amorphous In-Ga oxide (In:Ga = 1:1), Ga atom (bonded to 4 O; 3.38 Å from the defect) at an O vacancy holding one H (charge +1; as H on metal; the missing O was bonded to 3 In; nearest metals In at 2.0 Å, In at 2.2 Å, In at 2.5 Å, Ga at 3.4 Å and In at 3.4 Å) / HSE06 on r2SCAN geometries (remark: such values missed their lab check; a learned potential made the glass) / ⁷¹Ga quadrupolar coupling constant C_Q 22.6 MHz
low-density amorphous SiO₂, one triplet O2 molecule / r2SCAN on r2SCAN+rVV10 geometries (remark: not checked against measurements; the glass is a bond-switching model; the search can miss sites where the gas takes an electron or reacts) / E_sol (most stable site, vs. free gas, < 0 if bound, median of 5 cells) -0.10 eV
C49-TiSi₂(021) slab (bulk axes a < c < b) with a layer of F adatoms on its Si-terminated surface, 1.36 nm² cell / r2SCAN+rVV10//rev-vdW-DF2 (remark: not checked against measurements; the surface itself rearranges) / average formation energy per adsorbate at a coverage of 9.6 nm⁻², relative to gas-phase F₂ -4.25 eV / average formation energy per adsorbate at a coverage of 11.1 nm⁻², relative to gas-phase F₂ -4.27 eV
near-interface O vacancy in HfO₂/SiO₂/strained Si₀.₅Ge₀.₅(001) (in-plane lattice constant of Si), 0.1 Å into the amorphous SiO2 from interface 1, the upper (001) face of Si0.5Ge0.5 against SiO2, at a site bonded to 2 Si / r²SCAN (remark: one site in one model; one charge is only metastable; the same calculation in HSE06 missed its lab check) / E(0/-1) − EV, with EV of Si₀.₅Ge₀.₅ 2.42 eV
hydroxylated m-ZrO₂(-111) with 4.5 bridging OH/nm², reaction O-H* + MoOF4 → O-MoF4(OH)*, 1.33 nm² cell / ωB97M-V//r2SCAN+rVV10 (remark: r2SCAN+rVV10 missed its lab check on barriers; other bonds change too) / transition-state energy relative to the separated reactants -1.31 eV
an antiparallel bilayer of GaS sliding from AbbA BaaB to AbbA CbbC stacking, sites lettered from the bottom, anions in capitals / r2SCAN+rVV10 (remark: not checked against measurements) / interlayer binding energy (in AbbA BaaB stacking) 15.34 meV/Å² / sliding barrier (out of AbbA BaaB stacking) 14.48 meV per unit cell / sliding barrier per area (out of AbbA BaaB stacking) 1.307 meV/Å² / sliding barrier (out of AbbA CbbC stacking) 11.09 meV per unit cell
polar o-ZrO₂ (Pca2_1) with a cation sublattice that is 12.5% Mo and 6.25% vacant, the vacancies compensating the Mo, stress-free, one quasi-random Zr26Mo4O64 cell, uniform polarization reversal with the polar and spacer layers swapping roles / r2SCAN+rVV10 (remark: not checked against measurements; the band's highest image may be no saddle) / polarization switching barrier 43.2 meV per formula unit
clean germanium (100) surface with p(2×2) ordering of buckled dimers, SiHCl3 adsorbed, 1.28 nm² cell / r2SCAN+rVV10 / ΔE_ads for the molecularly adsorbed state (negative = stable) -0.48 eV
InGaZnO₄ in a low-density amorphous state at 5.53 g/cm³, O atom (of a hydroxyl; neighbours In at 2.06 Å (which has 5 O), In at 2.10 Å (6 O); H at 0.988 Å; 0.99 Å from the defect) at interstitial H (charge +1; as a hydroxyl; nearest metals In at 2.6 Å, In at 2.6 Å, Ga at 2.8 Å, Zn at 3.1 Å and In at 3.1 Å) / HSE06 ΔSCF on r2SCAN geometries (remark: a learned potential made the glass; includes a lasting rearrangement of the glass; without the cell's charged background, about 0.2 eV higher per unit of positive charge) / O 1s BE shift vs. mean O BE of the defect-free film 1.21 eV
Ni₂Sb₂Sr in I4/mmm, no. 139, r2SCAN structure / PBEsol / ⟨vF⟩ 6.11 ×10⁵ m/s
bare Cu(111) versus amorphous SiO2 with 4.1 OH per nm², initial uptake of tetraisopropoxohafnium after the inhibitor bis(dimethylamino)dimethylsilane (100 Pa; a full layer wherever it stays), precursor at 10 Pa / transition-state theory on optB88-vdW//r2SCAN+rVV10 (no better than guessing on published processes) (remark: r2SCAN+rVV10 missed its lab check on sticking probabilities; first steps on ideal surfaces, not a film's selectivity; one patch of a glass that a learned potential made; the slab has a lower form; this approach missed its lab check on selectivity; uptake on Cu(111) may be too high; uptake on SiO2 may be too high) / log10 of the uptake rate ratio of Cu(111) to SiO₂ at 150 °C 2.8
hydroxylated m-HfO₂(001) with 7.6 bridging OH/nm², band of the Hf-Cl stretch of Cl bonded to two Hf (mixed with the skeletal bend at Hf bonded to Cl and six O; one mode per cell) at the reacting site after the step O-H* + HfCl4 → O-HfCl3* + HCl, 1.1 nm² cell / r2SCAN+rVV10 (remark: the product may have lower forms; less sure, as it couples to atoms that were held) / relative contribution of the named vibration to the band 62 %
fcc silver, r2SCAN structure / HSE06 / specific Sharvin conductance, (001) plane 0.849 ×10¹⁵ S/m² / specific Sharvin conductance, (110) plane 0.904 ×10¹⁵ S/m² / specific Sharvin conductance, (111) plane 0.866 ×10¹⁵ S/m²
CF2 adsorbed on Ru(0001) / rev-vdW-DF2 / Bader net charge Q_ads -0.53 e / ΔWF on adsorption, 1.02 nm² per adsorbate 0.22 eV / highest harmonic vibrational frequency of the adsorbate 1012 1/cm
bare Cu2O(111), ordered monolayer of the carboxylic acid C9H18O2 (R-COOH → RCOO* + H*, R = octyl, H* on a surface anion), 4.84 molecules per nm², 3 per cell / BEEF-vdW on rev-vdW-DF2 geometries (remark: this kind of calculation missed its lab check; such changes were mostly too negative; a non-stoichiometric surface may be more stable; not every molecule is bonded to the surface; protons moved, so the layer isn't quite the equation's product; includes a rearrangement of the surface) / vacuum level shift ΔE_vac on coating, excluding band bending -1.40 eV
gas-phase dissociation CuCl(C2Me2) → CuCl + MeC≡CMe, C2Me2: 2-butyne / r2SCAN-D4//ωB97X-D3(BJ) (remark: not checked against measurements) / BDE at 0 K 2.14 eV
SiF₂N(CH₃)₂* → N(CH₃)₂* + SiF₂* on Si-terminated NiSi₂(111) / RPBE//rev-vdW-DF2 (remark: not checked against measurements) / reaction energy for separately adsorbed reactants and products 0.12 eV
one Mo atom in Rh(111) (substitutional site, top surface layer) / BEEF-vdW on rescaled rev-vdW-DF2 geometries (remark: the same calculation in rev-vdW-DF2 missed its lab check on pure metals) / substitutional energy of Mo at the Rh site (μ_Mo and μ_Rh from the pure solids) -0.50 eV / ΔE_seg (this site minus the equivalent site at 4.3 Å depth) 0.46 eV
perovskite superlattice with SrTiO₃ and LaScO₃ layered parallel to the (111) plane, 1 and 1 cation planes in turn, stress-free, space group Pc, pseudocubic axes a ≤ b ≤ c, single domain at 0 K and fixed strain / r2SCAN+rVV10 with PBEsol's Born charges and ε∞ (remark: this method missed its lab check; the cell is polar, so this may be a frozen ferroelectric's response; omits the quantum motion that keeps real SrTiO3 non-polar) / average static dielectric constant 41.1 / out-of-plane static dielectric constant 42.9 / static dielectric tensor component εaa 41.5 / zero-frequency dielectric constant for E ∥ b 40.9 / static k value in the c direction 40.9
molybdenum disilicide in I4/mmm, no. 139, randomly placed Si vacancies, 5.8 per 100 lattice sites, or 9% of the Si sites / PBEsol / minimum Mo–Mo nearest-neighbor distance 2.66 Å / smallest separation between any molybdenum atom and its nearest silicon neighbour 2.44 Å / minimum Si–Si nearest-neighbor distance 2.49 Å
abstraction reaction NbF₅ + H → NbF₄ + HF in the gas phase / PW6B95-D3(BJ)//ωB97X-D3(BJ) (remark: the same calculation in ωB97M-V missed its lab check on transition metals' reaction enthalpies) / ΔH of reaction at 298 K -52.2 kJ/mol
amorphous multicomponent oxide with In, Ga and Zn cations in a mole ratio of 10:1:1, In atom (bonded to 4 O and 2 H; to 5 O without the defect; 1.88 Å from the defect) at an O vacancy holding two H (charge 0; as two H on metals; the missing O was bonded to 4 In; nearest metals In at 2.1 Å, In at 2.2 Å, In at 2.3 Å, In at 2.3 Å and In at 3.4 Å) / r²SCAN (remark: such values missed their lab check, which had only other elements; a learned potential made the glass) / ¹¹⁵In nuclear quadrupole coupling constant (C_Q) -133 MHz / EFG asymmetry parameter η 0.89
Br⁻ + GaHBr⁺ ion-pair channel of gas-phase GaHBr₂ under electron impact / ωB97M-V//ωB97X-D3(BJ) (remark: not checked against measurements) / thermodynamic threshold energy at 0 K 7.78 eV
copper dialuminide in I4/mcm, no. 140, Alᵢ / RPBE (remark: the same calculation in r2SCAN missed its lab check on diffusion in compounds; its lowest form is Al on Cu's site plus Cu interstitial) / Em in the basal plane 0.68 eV / activation energy for diffusion in the basal plane (formation + migration), stoichiometric crystal at 300 °C 1.97 eV / basal-plane migration barrier relative to the lowest metastable state on the path 0.15 eV / migration barrier along c 0.92 eV / activation enthalpy for diffusion parallel to c, ΔHf + ΔHm, at stoichiometry and 300 °C 2.21 eV / migration barrier along the c axis relative to the lowest metastable state on the path 0.39 eV